Within TASK, Mg3 Mn3 Se2 Te4 in P3m1 is found to have a max. atomic spin moment ms of 4.570 Bohr magnetons.

Within AM05+U, Ba1 Fe1 La1 O6 Sn1 in Pc (spins ferromagnetic) is found to have a max. atomic spin moment ms of 4.348 Bohr magnetons.

Within HSE06, Au1 Cs1 Te3 U1 in Cmcm is found to have a max. atomic spin moment ms of 2.050 Bohr magnetons.

Ga5 Ir1 U1 in P4/mmm was studied in r2SCAN, where its max. atomic spin moment ms equals 2.201 Bohr magnetons.

Within r2SCAN, Ca2 Cu1 F8 in C2/m (+1% biaxial strain in the (010) plane) is found to have a max. atomic spin moment ms of 0.594 Bohr magnetons, an E_strained − E_unstrained of 1.022 meV/atom and a mean in-plane stress (negative in compression) of 1.806 GPa.

Nd1 Pd2 Sn2 in I4/mmm (-1% uniaxial strain along [100]) was studied in PBEsol+SOC, where its max. atomic spin moment ms equals 3.130 Bohr magnetons and its magnitude of the largest atomic orbital magnetic moment equals 2.743 Bohr magnetons.

Ca1 F6 Re1 in R-3 (-2.4% uniaxial strain along [0001]) was studied in r2SCAN (remark: doubtful: it relaxed to a cell whose proportions differ from the given one's by over 8%), where its max. atomic spin moment ms equals 2.585 Bohr magnetons, its median energy of optical transitions equals 11.17 eV and its uniaxial tensile stress (negative in compression) equals -0.418 GPa.

Within LDA+U, Ge1 Mn1 O2 in Cmc2_1 (+2% biaxial strain in the (010) plane, other dimensions held) is found to have a max. atomic spin moment ms of 4.599 Bohr magnetons.

Ag2 Mn1 S4 Si1 in I-42m (spins 120° spiral) was studied in HSE06, where its max. atomic spin moment ms equals 4.254 Bohr magnetons and its ΔE vs. the calculation with initially parallel spins equals -2.599 meV per Mn atom.

Within r2SCAN, Co2 Hf1 Ni1 O6 in R3 (+2.4% biaxial strain in the (0001) plane, other dimensions held) is found to have a max. atomic spin moment ms of 2.808 Bohr magnetons, an E_strained − E_unstrained of 16.86 meV/atom and a mean in-plane stress (negative in compression) of 10.68 GPa.

Bi1 Fe1 Nb1 O6 Sr1 in R3 (-0.75% biaxial strain in the (0001) plane) was studied in PBEsol+U, where its max. atomic spin moment ms equals 3.786 Bohr magnetons.

F2 Mn1 S6 in C2/m (-3.6% biaxial strain in the (010) plane, other dimensions held) was studied in M11, where its max. atomic spin moment ms equals 4.775 Bohr magnetons.

Fe1 Hf1 Li1 O6 Zr1 in R3 was studied in HSE06, where its max. atomic spin moment ms equals 4.187 Bohr magnetons.

Tl4MnPbF12 in R-3m (at 6 GPa) was studied in PBEsol+U, where its max. atomic spin moment ms equals 2.917 Bohr magnetons.

Within HSE06, Magnéli phase V8O15 is found to have a max. atomic spin moment ms of 1.355 Bohr magnetons.

Within r2SCAN, CdMn3Se2Te2 in R3m (remark: not the ground state) is found to have a max. atomic spin moment ms of 4.587 Bohr magnetons.

Within HSE06, Mn1 Nb1 Se3 in P2_1/m (on the lattice of MnVSe3) is found to have a max. atomic spin moment ms of 3.996 Bohr magnetons.

Li2 Mn2 Ni1 O6 in R3 was studied in r2SCAN, where its max. atomic spin moment ms equals 2.811 Bohr magnetons.

Pb2CdV6O18 in R3m was studied in PBE+U, where its max. atomic spin moment ms equals 0.000 Bohr magnetons.

C10H24Cu2N4O8 in P-1 (at 8 GPa) was studied in HSE12s (remark: not the ground state), where its max. atomic spin moment ms equals 0.786 Bohr magnetons.

Co1 Mn1 S3 in P2_1/m was studied in HSE06, where its max. atomic spin moment ms equals 3.694 Bohr magnetons.

Within r2SCAN, Cu2MnSiS3Se in Cm (at 5 GPa) is found to have a max. atomic spin moment ms of 4.290 Bohr magnetons.

Within HSE06, CuCr5Se8 in F-43m (-2.4% biaxial strain in the (001) plane) is found to have a max. atomic spin moment ms of 3.457 Bohr magnetons.

Br1 Ca2 Fe1 O3 in P4/nmm was studied in HSE06+D3(BJ) (remark: not the ground state), where its max. atomic spin moment ms equals 4.015 Bohr magnetons.